We ran ωB97M-V//r²SCAN+rVV10 on Sb(NMe2)3 adsorbed on α-cristobalite SiO2(101) with 4.9 single silanols per nm² (coverage 0.61 per nm², reacted: SbC6H19N3 (with H from the surface, on O)) (remark: the same calculation in r2SCAN+rVV10 missed its lab check; other products may be lower) and found that its reaction energy for chemisorption from the gas, with reaction at the surface (negative = exothermic) is -1.25 eV. When Ni2Mo3N (#213) (r2SCAN-relaxed structure) is calculated with r²SCAN + Boltzmann transport with a constant mean free path (remark: not checked against measurements), the transverse orbital magnetoresistance Δρ/ρ at Bλ = 100 T nm (averaged over three axes) is 2.6 %, the transverse orbital magnetoresistance Δρ/ρ at Bλ = 1000 T nm (averaged over three axes) is 65 %, the longitudinal orbital magnetoresistance Δρ/ρ at Bℓ = 100 T nm, averaged over three axes is 1.6 % and the longitudinal orbital magnetoresistance Δρ/ρ at Bℓ = 1000 T nm, averaged over three axes is 23 %. When the surface reaction CH2CHCH_ads → CHCHCH_ads + H_ads on single-crystal Rh(211) is calculated with rev-vdW-DF2 (remark: this method missed its lab check), the reaction barrier measured from the adsorbed reactant is 0.45 eV. When HfCl4 adsorbed on a full inhibitor layer of pyridine (bound by pyridine → C5H4N* + ½ H2; 4.6 per nm²), less one molecule per cell, on clean Mo(110) (in-plane cell area 1.54 nm², pressure of the gas 10 Pa) is calculated with transition-state theory on r²SCAN+rVV10 (remark: not checked against measurements; the inhibitors move aside, over an unknown barrier; with estimated vibrations), the log10 θ_mol,eq (fractional, non-reactive) at 250 °C is -0.2. When C15 Cr2Ti is calculated with LAK (remark: not checked against measurements), the ballistic conductance per unit area across the (001) plane is 0.523 ×10¹⁵ S/m², the ballistic conductance per unit area across the (110) plane is 0.537 ×10¹⁵ S/m², the ballistic conductance per unit area across the (111) plane is 0.538 ×10¹⁵ S/m² and the orientation-averaged ballistic conductance per unit area is 0.536 ×10¹⁵ S/m². When the aqueous oxidation of the Si-H bond of SiH(GeH3)F-H (a cluster model of SiGe) by HO2⁻ (3 further explicit waters, etchant at 1 mol/L, multistep oxidation) is calculated with DLPNO-CCSD(T)/CBS//B3LYP-D4 plus ωB97M-V/SMD solvation (remark: this method missed its lab check), the Gibbs free energy of the reactant complex relative to the separated reactants at 25 °C is 22.3 kJ mol⁻¹, the ΔG(INT) vs. separated reactants (adduct, 25 °C) is -31.6 kJ mol⁻¹, the ΔG‡ of TS2 for H transfer with O–H formation, Si–H cleavage and O–O cleavage at 25 °C, measured from the separated reactants is 22.0 kJ mol⁻¹ and the Gibbs free energy of the product complex relative to the separated reactants at 25 °C is -472.9 kJ mol⁻¹. We ran LAK on r²SCAN geometries on an O atom (bonded to 2 In, 1 Ga and 1 Zn at 1.84 to 2.35 Å) in InGaZnO4 in the amorphous phase (pristine, quenched model 7) (remark: such values missed their lab check; a learned potential made the glass) and found that its ¹⁷O NMR quadrupolar coupling parameter C_Q is -2.44 MHz. When the reaction Si-N + NH3 → Si-NH2 + H-N of one molecule with one Si-N bond in Si2N2O glass (at one 1.87 Å bond picked for a low product, with the attacked Si bonded to 1 O and 3 N, and the leaving N to 3 Si at angles of 89° and 153° to the bond, with the molecule beside it, before it reacts) is calculated with r²SCAN+rVV10 (remark: a learned potential made the glass), the Bader charge on Si at the site of attack is 3.12 e, the net atomic charge of the leaving N from Bader analysis is -2.26 e, the AIM charge on the nitrogen atom from the reactant molecule is -1.42 e and the QTAIM charge of the transferred H atom is 0.45 e. When the reaction O-H* + MoO2Cl2 → O-MoO2Cl* + HCl at a full inhibitor layer of ethanol (bound by EtOH + OH* → C2H5O* + H2O; 3.4 per nm²), less one molecule per cell, on amorphous WO3 with 4.1 OH per nm² (a model of tungsten's native oxide) (1.46 nm² cell, gas at 10 Pa) is calculated with transition-state theory on optB88-vdW//r²SCAN+rVV10 (remark: not checked against measurements; one patch of a glass that a learned potential made; with estimated vibrations), the 400 °C desorption rate constant of the gaseous product, as log10(k/s⁻¹) is 12.7. We ran transition-state theory on HSE06-D3(BJ)//r²SCAN+rVV10 on the reaction PhPO3H2 → PC6H6O3* + H* (PhPO3H2 = phenylphosphonic acid) on a-Al2O3 slab with 7.2 surface OH per nm² (in-plane cell area 1.11 nm², pressure of the gas 10 Pa) (remark: r2SCAN+rVV10 missed its lab check on sticking probabilities; includes a surface proton's move; no saddle was found; one patch of a glass that a learned potential made; the product can fall back, so it assumes a further step that takes 1 s; the slab has a lower form) and found that its log10 of the net rate per site in s⁻¹ at 150 °C, ignoring competing reactions is 4.3, its log10 of the net rate per site in s⁻¹ at 250 °C, ignoring competing reactions is 4.3, its log10 of the net rate per site in s⁻¹ at 350 °C, ignoring competing reactions is 4.2 and its log10 of the net rate per site in s⁻¹ at 450 °C, ignoring competing reactions is 2.7. We ran r²SCAN+rVV10//rev-vdW-DF2 on the reaction Ti(N(CH3)2)2(HCl)(NH2)Cl* → Ti(N(CH3)2)2(NH2)Cl* + HCl* on N/Ti-terminated TiN(100) (remark: the same calculation in rev-vdW-DF2 missed its lab check; freeing the products takes more than this barrier; only an estimate, as no saddle converged; a reactant or product has no intact minimum) and found that its reaction barrier measured from the adsorbed reactant is 0.21 eV. We ran r²SCAN on HSE06 geometries on the O(i)–O(i) pair in monoclinic ZrO2 (charge +1, spin 1/2, about C1 symmetry, nucleus: O with 3 Zr at 2.06 to 2.14 Å and 1 O at 2.28 Å, 2.28 Å from the atom with the most spin) and found that its ¹⁷O CQ is 1.15 MHz and its Voronoi spin population of the atom is 0.118 electrons. We ran PBE0-D3(BJ)//ωB97X-D3(BJ) on the gas-phase dissociative electron attachment e⁻ + LaCl3(OMe2) → LaCl2(OMe2) + Cl⁻ (remark: not checked against measurements) and found that its thermochemical threshold at 0 K is 1.96 eV. We ran r²SCAN+rVV10 on SiCl4 on a free-standing MoSe2 monolayer (molecular adsorbate, areal density 0.66 nm⁻²) and found that its nearest nonbonded approach of adsorbate Cl to surface Se is 3.83 Å and its largest Si-Cl bond length change, adsorbed minus free molecule is 0.002 Å. We ran DFT-r2SCAN on one impact of a neutral 15 eV Ar atom on Si(100)-(2×1):Br with one Br per dimer Si atom (incident along the normal, on a line that passes 0.93 Å from Br 2.1 Å above the top and 0.70 Å from Si at the top, slab at 0 K, at the moment of the greatest force on the projectile) (remark: not checked against measurements; one trajectory, not a mean) and found that its P.E. w.r.t. the resting slab and a non-interacting projectile is 8.44 eV. We ran DFT-r2SCAN on an N dangling bond (backed by two Si) near the interface of Si3N4 on Si(001) (0.1 Å into the amorphous Si3N4 from interface 1, total charge +1, reaction: N-H → bare N + H in a nearby bond) (remark: one path at one site in one model; a carrier stays in the bands, so the reacting atoms have another charge; not checked against measurements) and found that its activation energy of the forward reaction is 2.36 eV, its Ea,rev is 0.72 eV and its energy of reaction (final minus initial state) is 1.64 eV. We ran DFT-r2SCAN on polar orthorhombic (Pca21) Hf0.5Zr0.5O2 with Nb on 6.25% of the cation sites and N on 3.12% of the anion sites (stress-free, one quasi-random Hf15Zr15Nb2O62N2 cell, uniform polarization reversal through the tetragonal structure) (remark: not checked against measurements) and found that its polarization switching barrier is 56.0 meV per formula unit, its reaction energy of polarization switching, E_final − E_initial, without dopant rearrangement is -1.3 meV per formula unit and its spontaneous polarisation along c, taken as half the switched charge is 51.0 μC cm⁻². When an O atom (bonded to 2 In and 2 Zn at 2.01 to 2.30 Å) in amorphous phase of In-Ga-Zn-O with 2:1:3 cation stoichiometry (pristine, quenched model 1) is calculated with r²SCAN with semicore states (remark: such values missed their lab check; a learned potential made the glass), the ¹⁷O NMR quadrupolar coupling parameter C_Q is -1.86 MHz. We ran HISS on incorporated water (one molecule, as H2O or two hydroxyls) in amorphous In-Ga-Zn-O with [In]:[Ga]:[Zn] = 4:1:1 (at a site beside a void where it rests at charge 0 as two hydroxyls, with O bonded to In at 2.06 Å, In at 2.18 Å, and O bonded to Zn at 1.98 Å, In at 2.10 Å) (remark: a learned potential made the glass; not checked against measurements, and a related check on crystals missed; one site in one model; includes a lasting rearrangement of the glass) and found that its energy of the dissociated state (two OH groups) relative to the molecular state is -1.43 eV. We ran harmonic transition-state theory on rev-vdW-DF2 on ligand dissociation (Al(CH3CH(CH2)CH3)3I* → Al(CH3CH(CH2)CH3)2I* + CH3CH(CH2)CH3*) on the Al termination of Al3Ta(110) (remark: this method missed its lab check on barriers; only an estimate, as no saddle converged) and found that its log10(k1/s⁻¹), forward step, T = 200 °C is 5.9, its log10(k1/s⁻¹), forward step, T = 300 °C is 7.0, its log10(k1/s⁻¹), forward step, T = 400 °C is 7.7 and its log₁₀(k_−1/s⁻¹), reverse step, per site with θ = 1 for each reacting adsorbate, T = 300 °C is 3.6. When Ga,Nb-codoped polar orthorhombic ZrO2 (Pca2₁) with 6.25% Ga and 6.25% Nb on the cation sites (fully relaxed Zr28Ga2Nb2O64 supercell, one special quasi-random structure) is calculated with DFT (LDA) (remark: not checked against measurements), the calculated band gap Eg (counting any defect levels) is 3.21 eV. We ran optB88-vdW//rev-vdW-DF2 on Mo(NH3)F5 on Mo/N-terminated β-Mo2N(001) (remark: the same calculation in rev-vdW-DF2 missed its lab check) and found that its formation energy relative to Mo(s), HF(g), NH3(g) and H2(g) is -6.41 eV. When a shorted capacitor of wurtzite AlN (0001) between V-ended VN(111) electrodes (8 cation planes thick, rock-salt VN strained to fit the film, abrupt single-domain model) is calculated with spin-polarized r²SCAN+rVV10 on geometries relaxed without spin (remark: the same calculation in HSE06 missed its lab check; the electrode is strained by up to 5.6%; an electrode reconstructed), the electron Schottky barrier height with polarization pointing away from the interface is 1.58 eV, the n-type Schottky barrier with polarisation pointing towards the interface is 3.06 eV, the p-type Schottky barrier with polarisation pointing away from the interface is 3.39 eV and the p-type SBH (polarization into the interface) is 1.91 eV. We ran PBE0-D3(BJ) on gaseous EtCpH (EtCpH: 1-ethylcyclopentadiene) and found that its shortest C-H distance is 1.080 Å, its longest C-H bond length is 1.10 Å, its nearest-neighbor C-C distance is 1.340 Å and its longest C–C bond distance is 1.52 Å.